Crystal	Space group	System	Method	Remark	Result
reaction Rh(acac)(cod)* → Rh(acac)* + cod* on Rh(111) precovered with 15.9 Zn per nm²	-	1.57 nm² cell, acac: acetylacetonate, cod: 1,5-cyclooctadiene	optB88-vdW//rev-vdW-DF2	the same calculation in rev-vdW-DF2 missed its lab check on clean surfaces' barriers; the clean surface's value is doubtful; only an estimate, as no saddle converged; it binds differently on the clean surface	ΔE_TS relative to the clean surface (gas-phase reference for both) 1.37 eV
polar Pca2₁ phase of Hf₀.₅Zr₀.₅O₂ with 3.12 cat.% Ca and 3.12 cat.% W	-	0 GPa, Hf₁₅Zr₁₅CaWO₆₄ quasirandom supercell, single configuration, single domain, 1-axis on the long axis, 3-axis on the polarization vector as defined from cubic fluorite	r²SCAN+rVV10	not checked against measurements	elastic stiffness constant C11 359 GPa; elastic stiffness constant C22 388 GPa; elastic stiffness constant C33 374 GPa; elastic stiffness constant C23 125 GPa; elastic stiffness constant C13 104 GPa; elastic stiffness constant C12 139 GPa
gaseous Si(NH2)(OMe)3	-	name: aminotrimethoxysilane	binary-encounter-Bethe (BEB) theory on G0W0 levels//ωB97X-D3(BJ)	not checked against measurements	⟨σ_ion v⟩ for Maxwellian electrons at kT_e = 2 eV 3.2e-16 m³/s; ⟨σ_ion v⟩ for Maxwellian electrons at kT_e = 3 eV 3e-15 m³/s; ⟨σ_ion v⟩ for Maxwellian electrons at kT_e = 5 eV 2.1e-14 m³/s; ⟨σ_ion v⟩ for Maxwellian electrons at kT_e = 10 eV 1.2e-13 m³/s
one Mg atom adsorbed on bare NiSi(010) (Pnma, b < a and b < c)	-	-	r²SCAN+rVV10	probably depends on the cell's size; the thin slab distorts; the surface is metastable, as it has a lower form	shortest distance to an Si atom at the transition state of the lowest-barrier hop 2.53 Å; z_TS − z_top(clean) for the lowest-barrier hop 1.74 Å; Bader charge in the transition state (TS) of the easiest hop 1.24 e; absolute Hirshfeld spin moment of the adatom at the saddle point of the easiest hop 0.00 μB
reaction 2 Ni(iPr-amd)2(g) + 7 Al(CH3)3(g) → Ni2Al3(s) + 4 Al(iPr-amd)(CH3)2(g) + 13/3 CH3CCH(g) + 65/6 H2(g)	-	iPr-amd: N,N'-diisopropylacetamidinate	ωB97M-V with measured sublimation enthalpies and rev-vdW-DF2's formation energy of the solid	this method missed its lab check	change in enthalpy on reaction, ΔH, at 298 K -0.27 eV
α-Al2O3	R-3c	C on O's site next to C on O's site, charge -1, spin 1/2, about C1 symmetry, nucleus: O with 4 Al at 1.83 to 2.10 Å, 3.56 Å from the atom with the most spin	PBEsol on HSE06 geometries	-	Fermi contact hyperfine coupling a_iso of ¹⁷O -10.9 MHz; anisotropic ¹⁷O hyperfine coupling constant b (A∥ = a + 2b) -2.28 MHz; ∫(ρ↑ − ρ↓) dV over the atom's Voronoi cell 0.015 electrons
interstitial H in amorphous In-Ga-Zn oxide (In:Ga:Zn = 2:3:1)	-	charge +1, as a hydroxyl whose O is bonded to Ga at 1.89 Å, Ga at 2.11 Å, with the next O 2.44 Å from H	r2SCAN	a learned potential made the glass; this method's wavenumbers just missed their lab check	ω(O-H), harmonic stretch 3672 cm^-1; O–H bond length 0.971 Å; q_Bader(H) 0.60 e
dissociation of adsorbed CH₃CH₂CH₃ into adsorbed CH₃CH₂CH₂ and H on Ir(100)	-	-	harmonic transition-state theory on RPBE//rev-vdW-DF2	-	log10 of the backward rate constant in site⁻¹ s⁻¹ at 300 °C and unit coverages 6.8; base-10 logarithm of the reactive sticking coefficient at 300 °C -9.5
luzonite Ga3AlAs4	P-43m	C on Al's site, an ordered alloy	r2SCAN	-	net atomic charge of C from Bader analysis, defect charge state +1 -0.83 e; net atomic charge of C from Bader analysis, defect charge state 0 -0.70 e; net atomic charge of C from Bader analysis, defect charge state -1 -0.98 e
a Ga vacancy near the interface of HfO2 on GaAs(110)	-	1.1 Å into the GaAs from interface 2, the lower (110) face of GaAs against HfO2, at a site bonded to 3 As + 1 O	r2SCAN	one site in one model; includes a wider rearrangement of the stack; the defect moves or rebonds away from this site; not converged with the cell's size; the same calculation in HSE06 missed its lab check	effective correlation energy U (negative for negative-U behavior), charge state -1 1.23 eV; effective correlation energy U (negative for negative-U behavior), charge state -2 -0.99 eV
amorphous In-Ga-Zn oxide (In:Ga:Zn = 4:2:3)	-	O atom (bonded to 1 In and 2 Ga; 3.34 Å from the defect) at an O vacancy holding one H (charge -1; as H on metal; the missing O was bonded to 2 In and 2 Zn; nearest metals In at 1.7 Å, In at 2.1 Å, Zn at 2.3 Å, Zn at 2.3 Å and In at 3.2 Å)	r2SCAN	not checked against measurements; a learned potential made the glass; metals trap two of the electrons, and in HSE06 such forms are almost never as stable as charge +1; without the cell's charged background, about 0.2 eV higher per unit of positive charge; with the core hole its sign may differ	O 1s BE shift (initial state only) vs. mean O BE of the defect-free film 0.25 eV; defect-induced initial-state shift in the O 1s binding energy of the same atom 0.03 eV
indium monoarsenide	F4̄3m	[112̄] shear on (111) at fixed hydrostatic p = 4 GPa, other σ_ij relaxed, σ and ε taken with respect to the unsheared state at p	PBEsol	not checked against measurements	ideal shear strength (first maximum of the true stress) 2.49 GPa; γ_eng at τ_peak 24.5 %
protolytic elimination of CH₄ from Al(CH₃)₃ + PH₃ to form Al(CH₃)₂(PH₂) in the gas phase	-	-	ωB97X-D3(BJ)	-	298 K reaction entropy at 1 bar 0.6 J/(mol K); reaction zero-point energy change ΔE_ZPE 7.7 kJ mol⁻¹
amorphous Ga-Zn oxide (Ga:Zn = 1:5)	-	Zn atom (bonded to 4 O; 2.43 Å from the defect) at interstitial H (charge -1; as a hydroxyl; nearest metals Zn at 2.2 Å, Zn at 2.4 Å, Zn at 2.4 Å, Zn at 2.4 Å and Zn at 2.8 Å)	LAK on r²SCAN geometries	such values missed their lab check; a learned potential made the glass; it may ionize in a larger cell; metals trap two of the electrons, and in HSE06 such forms are almost never as stable as charge +1; includes a lasting rearrangement of the glass	zinc-67 quadrupolar coupling C_Q -17.7 MHz
gaseous Ti(vinyl)Cl3	-	name: trichloro(vinyl)titanium	G0W0@ωB97X-D3(BJ)//ωB97X-D3(BJ)	not checked against measurements	negative of the energy of occupied level 1 relative to vacuum, counted from the highest, degenerate levels grouped 10.8 eV; negative of the energy of occupied level 2 relative to vacuum, counted from the highest, degenerate levels grouped 11.0 eV; negative of the energy of occupied level 3 relative to vacuum, counted from the highest, degenerate levels grouped 11.7 eV; negative of the energy of occupied level 4 relative to vacuum, counted from the highest, degenerate levels grouped 12.2 eV; negative of the energy of occupied level 5 relative to vacuum, counted from the highest, degenerate levels grouped 12.7 eV; negative of the energy of occupied level 6 relative to vacuum, counted from the highest, degenerate levels grouped 13.2 eV
β-Ga2O3	C2/m	Al on Ga's site next to Ti on Ga's site, charge 0, spin 1/2, on the Ga site with 6 O at a mean 2.00 Å and the Ga site with 6 O at a mean 2.00 Å, about C1 symmetry, nucleus: O with 2 Ga at 1.82 to 1.93 Å and 1 Ti at 2.01 Å, 2.01 Å from the atom with the most spin	PBEsol on HSE06 geometries	-	Fermi contact hyperfine coupling a_iso of ¹⁷O 0.64 MHz; anisotropic ¹⁷O hyperfine coupling constant b (A∥ = a + 2b) -1.75 MHz; ∫(ρ↑ − ρ↓) dV over the atom's Voronoi cell 0.014 electrons